reaction Ru(cymene)(tmm)* → Ru(cyclo[C(C(CH3)2)CHCHC(CH3)CHCH])(tmm)* + H* on Ru(0001) precovered with 7.5 CO per nm², 1.59 nm² cell, cymene: p-cymene, tmm: trimethylenemethane
functional: optB88-vdW//rev-vdW-DF2
remark: the same calculation in rev-vdW-DF2 missed its lab check on clean surfaces' barriers; the barrier may be far too high, as the path may not begin at the reactant's lowest pose; any barrier to entering the layer is left out
energy of the transition state relative to the gas-phase reactant: -0.74 eV